compound & system & theory & remark & result \\
\hline
amorphous InGaZnO4 of low density (5.24 g/cm³) & 16 non-hydroxyl O atoms (those within 4 Å of the defect) at an O vacancy holding two H (charge +2; as one H on metal and a hydroxyl; the missing O was bonded to 1 In, 1 Ga and 1 Zn; nearest metals Ga at 1.6 Å, Zn at 2.0 Å, Zn at 3.0 Å, In at 3.0 Å and In at 3.6 Å) & r2SCAN meta-GGA & not checked against measurements; a learned potential made the glass; without the cell's charged background, about 0.2 eV higher per unit of positive charge & mean initial-state chemical shift in O 1s binding energy with respect to the same sites in the defect-free host 0.18 eV \\
Al2O3 on Ga-terminated GaAs(001) & model's 13 O atoms bonded to four Al in the amorphous Al2O3 in a stack & PBEsol on HSE06 geometries & atoms' shifts narrowly missed their lab check; one small model of the interface & mean O 1s chemical shift (initial state) from the average binding energy in the bulk-like region of the amorphous Al₂O₃ 0.27 eV; minimum O 1s binding energy shift without final-state screening, measured from the average line inside the amorphous Al₂O₃ -0.37 eV; highest initial-state O 1s binding energy shift with respect to the average inside the a-Al₂O₃ 0.73 eV \\
amorphous In-Zn oxide (In:Zn = 1:3) & 12 O atoms (those within 4 Å of the defect) at an O vacancy (charge +2; the missing O was bonded to 1 In and 3 Zn; nearest metals Zn at 1.7 Å, In at 2.0 Å, Zn at 2.6 Å, Zn at 3.1 Å and Zn at 3.2 Å) & r2SCAN meta-GGA & not checked against measurements; a learned potential made the glass; without the cell's charged background, about 0.2 eV higher per unit of positive charge & mean initial-state chemical shift in O 1s binding energy with respect to the same sites in the defect-free host 0.00 eV \\
Al₂O₃ on InGaZnO₄ (both amorphous) & model's 3 O atoms bonded to one Al, one Ga and one Zn in the amorphous InGaZnO4 in a stack & PBEsol on HSE06 geometries & atoms' shifts narrowly missed their lab check; one small model of the interface & mean O 1s chemical shift (initial state) from the average binding energy in the bulk-like region of the amorphous InGaZnO₄ -0.39 eV; minimum O 1s binding energy shift without final-state screening, measured from the average line inside the amorphous InGaZnO₄ -0.70 eV; highest initial-state O 1s binding energy shift with respect to the average inside the a-InGaZnO₄ -0.16 eV \\
amorphous In-Ga-O with In:Ga = 1:1 & 12 O atoms (those within 4 Å of the defect) at interstitial H (charge -1; as H on metal; nearest metals In at 1.9 Å, In at 2.0 Å, Ga at 2.6 Å, In at 2.9 Å and Ga at 3.4 Å) & r2SCAN meta-GGA & not checked against measurements; a learned potential made the glass; usually not the lowest form at this charge; includes a lasting rearrangement of the glass; without the cell's charged background, about 0.2 eV higher per unit of positive charge & mean initial-state chemical shift in O 1s binding energy with respect to the same sites in the defect-free host 0.06 eV \\
a-InGaZnO (In:Ga:Zn = 2:1:1) & 12 O atoms (those within 4 Å of the defect) at an O vacancy holding one H (charge +1; as H on metal; the missing O was bonded to 1 In, 1 Ga and 1 Zn; nearest metals Ga at 1.8 Å, In at 2.3 Å, Zn at 2.6 Å, Ga at 3.3 Å and Zn at 3.5 Å) & r2SCAN meta-GGA & not checked against measurements; a learned potential made the glass; without the cell's charged background, about 0.2 eV higher per unit of positive charge & mean initial-state chemical shift in O 1s binding energy with respect to the same sites in the defect-free host 0.16 eV \\
amorphous In-Ga-Zn oxide (In:Ga:Zn = 2:2:1) & 15 non-hydroxyl O atoms (those within 4 Å of the defect) at interstitial H (charge +1; as a hydroxyl; nearest metals Ga at 2.3 Å, Ga at 2.5 Å, Ga at 2.6 Å, In at 2.7 Å and In at 3.5 Å) & r2SCAN meta-GGA & not checked against measurements; a learned potential made the glass; includes a lasting rearrangement of the glass; without the cell's charged background, about 0.2 eV higher per unit of positive charge & mean initial-state chemical shift in O 1s binding energy with respect to the same sites in the defect-free host 0.07 eV \\
HfO₂ on InGaZn₄O₇ (both amorphous) & model's 37 O atoms bonded to three Hf in the amorphous HfO2 in a stack & PBEsol on HSE06 geometries & atoms' shifts narrowly missed their lab check; one small model of the interface; includes this model's interface dipole & mean O 1s chemical shift (initial state) from the average binding energy in the bulk-like region of the amorphous InGaZn₄O₇ -0.87 eV; minimum O 1s binding energy shift without final-state screening, measured from the average line inside the amorphous InGaZn₄O₇ -1.25 eV; highest initial-state O 1s binding energy shift with respect to the average inside the a-InGaZn₄O₇ -0.44 eV \\
4H-SiC with SiO₂ films on its polar faces (model 3) & model's 3 O atoms bonded to one C and one Si in the amorphous SiO2 in a stack & PBEsol on HSE06 geometries & atoms' shifts narrowly missed their lab check; one small model of the interface & mean O 1s chemical shift (initial state) from the average binding energy in the bulk-like region of the amorphous SiO₂ 0.39 eV; minimum O 1s binding energy shift without final-state screening, measured from the average line inside the amorphous SiO₂ 0.25 eV; highest initial-state O 1s binding energy shift with respect to the average inside the a-SiO₂ 0.61 eV \\
amorphous In-Ga-O with In:Ga = 3:1 & 11 non-hydroxyl O atoms (those within 4 Å of the defect) at interstitial H (charge -1; as a hydroxyl; nearest metals In at 2.7 Å, In at 2.7 Å, In at 2.7 Å, In at 2.8 Å and In at 2.9 Å) & r2SCAN meta-GGA & not checked against measurements; a learned potential made the glass; it may ionize in a larger cell; metals trap two of the electrons, and in HSE06 such forms are almost never as stable as charge +1; without the cell's charged background, about 0.2 eV higher per unit of positive charge & mean initial-state chemical shift in O 1s binding energy with respect to the same sites in the defect-free host 0.02 eV \\
amorphous In-Ga-Zn oxide (In:Ga:Zn = 3:2:1) & 12 O atoms (those within 4 Å of the defect) at an O vacancy (charge 0; the missing O was bonded to 2 In and 2 Ga; nearest metals In at 2.1 Å, In at 2.1 Å, Ga at 2.1 Å, Ga at 2.4 Å and In at 3.5 Å) & r2SCAN meta-GGA & not checked against measurements; a learned potential made the glass & mean initial-state chemical shift in O 1s binding energy with respect to the same sites in the defect-free host 0.00 eV \\
amorphous In-Ga-O with In:Ga = 2:1 & 11 non-hydroxyl O atoms (those within 4 Å of the defect) at interstitial H (charge -1; as a hydroxyl; nearest metals In at 2.4 Å, In at 2.5 Å, In at 2.6 Å, Ga at 2.8 Å and In at 3.1 Å) & r2SCAN meta-GGA & not checked against measurements; a learned potential made the glass; the structure isn't a minimum in HSE06; it may ionize in a larger cell; metals trap two of the electrons, and in HSE06 such forms are almost never as stable as charge +1; without the cell's charged background, about 0.2 eV higher per unit of positive charge & mean initial-state chemical shift in O 1s binding energy with respect to the same sites in the defect-free host -0.11 eV \\
amorphous In₂O₃ & 13 non-hydroxyl O atoms (those within 4 Å of the defect) at interstitial H (charge -1; as a hydroxyl; nearest metals In at 2.7 Å, In at 2.9 Å, In at 2.9 Å, In at 3.0 Å and In at 3.2 Å) & r2SCAN meta-GGA & not checked against measurements; a learned potential made the glass; the structure isn't a minimum in HSE06; it may ionize in a larger cell; metals trap two of the electrons, and in HSE06 such forms are almost never as stable as charge +1; includes a lasting rearrangement of the glass; without the cell's charged background, about 0.2 eV higher per unit of positive charge & mean initial-state chemical shift in O 1s binding energy with respect to the same sites in the defect-free host -0.13 eV \\
a-InGaZnO (In:Ga:Zn = 1:1:4) & 11 O atoms (those within 4 Å of the defect) at interstitial H (charge -1; as H on metal; nearest metals In at 1.8 Å, In at 2.0 Å, Zn at 3.0 Å, Zn at 3.0 Å and Zn at 3.2 Å) & r2SCAN meta-GGA & not checked against measurements; a learned potential made the glass; usually not the lowest form at this charge; includes a lasting rearrangement of the glass; without the cell's charged background, about 0.2 eV higher per unit of positive charge & mean initial-state chemical shift in O 1s binding energy with respect to the same sites in the defect-free host -0.11 eV \\
a-InGaZnO (In:Ga:Zn = 3:1:1) & 11 non-hydroxyl O atoms (those within 4 Å of the defect) at interstitial H (charge -1; as a hydroxyl; nearest metals In at 2.7 Å, In at 2.7 Å, In at 3.0 Å, In at 3.3 Å and In at 3.5 Å) & r2SCAN meta-GGA & not checked against measurements; a learned potential made the glass; it may ionize in a larger cell; metals trap two of the electrons, and in HSE06 such forms are almost never as stable as charge +1; without the cell's charged background, about 0.2 eV higher per unit of positive charge & mean initial-state chemical shift in O 1s binding energy with respect to the same sites in the defect-free host -0.01 eV \\
amorphous In-Ga-Zn oxide (In:Ga:Zn = 1:3:6) & 12 O atoms (those within 4 Å of the defect) at an O vacancy (charge +2; the missing O was bonded to 1 Ga and 3 Zn; nearest metals Zn at 1.9 Å, Zn at 2.4 Å, Ga at 2.8 Å, Zn at 3.0 Å and Zn at 3.1 Å) & r2SCAN meta-GGA & not checked against measurements; a learned potential made the glass; without the cell's charged background, about 0.2 eV higher per unit of positive charge & mean initial-state chemical shift in O 1s binding energy with respect to the same sites in the defect-free host 0.15 eV \\
HfO₂ on In₂O₃ (both amorphous) & model's 4 O atoms bonded to two Hf and two In in the amorphous HfO2 in a stack & PBEsol on HSE06 geometries & atoms' shifts narrowly missed their lab check; one small model of the interface; includes this model's interface dipole & mean O 1s chemical shift (initial state) from the average binding energy in the bulk-like region of the amorphous In₂O₃ 0.02 eV; minimum O 1s binding energy shift without final-state screening, measured from the average line inside the amorphous In₂O₃ -0.10 eV; highest initial-state O 1s binding energy shift with respect to the average inside the a-In₂O₃ 0.24 eV \\
(001) silicon with Al₂O₃ over an interlayer of SiO₂ & model's 17 O atoms bonded to two Al and one Si in the amorphous Al2O3 in a stack & PBEsol on HSE06 geometries & atoms' shifts narrowly missed their lab check; one small model of the interface; includes this model's interface dipole & average initial-state O 1s BE shift vs. the mean BE inside a-SiO₂ on the channel's top face 0.60 eV; min. initial-state O 1s CLS w.r.t. the average BE within a-SiO₂ on the upper channel face -0.18 eV; maximum initial-state O 1s core-level shift relative to the mean line inside the amorphous SiO₂ on the upper face of the channel 1.41 eV \\